Task: estimate the HSE06 result for a (010) slab of Ti2NbB4 (titanium niobium boride) (Immm) (8.1 Å thick film).
Answer: work function φ 4.52 eV

Q: What does PBEsol give for niobium on the hafnium site in a sheet of HfSHBr (site fraction 1/9) (remark: doubtful)?
A: The work function φ is 4.99 eV.

Q: What does r2SCAN+SOC give for a La3B2N4(100) slab (Immm) (3.6 Å thick film)?
A: The work function φ is 2.60 eV.

Q: What does PBEsol give for a free-standing 2D crystal of MoVS4 (molybdenum vanadium sulfide)?
A: The work function φ is 6.00 eV.

Task: estimate the HSE12+SOC result for an ordered W1.5Mo0.5Cr(110) slab (P4/mmm) (4.3 Å thick film).
Answer: work function φ 4.83 eV

Task: estimate the v2-sregTM result for a (100) surface slab of MoAl intermetallic (~8 Å thick, outermost Al replaced by Pt).
Answer: work function φ 4.15 eV

Task: estimate the HSE06 result for a (10-10) film of VMoSi (about 12 Å thick (on the ordered crystal's own axes), with Nb for the outermost V).
Answer: work function φ 4.65 eV

Task: estimate the vdW-DF-C09 result for phosphorus on the sulfur site (site 2 of 4) in a sheet of TaMo3S4Se4 (site fraction 1/12) (remark: doubtful).
Answer: work function φ 5.58 eV

Task: estimate the vdW-DF-C09 result for the (110) surface of Y4IrAg3 (P4/mmm) (7.4 Å film).
Answer: work function φ 2.85 eV

Task: estimate the HISS+SOC result for the (100) surface of BaIrGe (P4/nmm) (10.5 Å film).
Answer: work function φ 2.57 eV

Task: estimate the r2SCAN result for a (101) slab of Hf4MoPd intermetallic (P4/mmm) (9.4 Å thick film).
Answer: work function φ 3.38 eV

Q: What does r2SCAN give for the (101) surface of Sc5Ru4Pt (P4/mmm) (12.5 Å film)?
A: The work function φ is 3.41 eV.